optB88-vdW+U predicts that orthorhombic silver copper mercury iodide (AgCuHgI4) (P222) (remark: doubtful) has a CBM effective mass of 0.20 m_0.